First-principles data

[HSE06 on r2SCAN geometries] a-Ga-Zn-O (cation ratio Ga:Zn = 1:5), Zn atom (bonded to 4 O; 3.33 Å from the defect) at an O vacancy holding two H (charge +2; as one H on metal and a hydroxyl; the missing O was bonded to 2 Ga and 1 Zn; nearest metals Ga at 1.7 Å, Zn at 2.0 Å, Ga at 2.9 Å, Zn at 3.0 Å and Ga at 3.3 Å) (remark: such values missed their lab check; a learned potential made the glass; the sign means little, as η is near 1): electric quadrupole interaction constant C_Q(⁶⁷Zn) = -20.1 MHz